First-principles data

crystal  space group  system  method  remark  result
niobium disilicide  P6222, hexagonal  Si randomly substituted for Nb, concentration 10% on the niobium sublattice, 3.2 per 100 sites overall  LDA on PBEsol geometries  many defects may have changed form on relaxing  N(EF) 0.34 states/(eV atom)
a-YAl  -  melted and then quenched  PBEsol  even the perfect host changes shape in PBEsol, so it may not keep this structure; a learned potential made the glass  electronic density of states at the Fermi energy 0.86 states/(eV atom); energy above the Cmcm crystal 0.115 eV/atom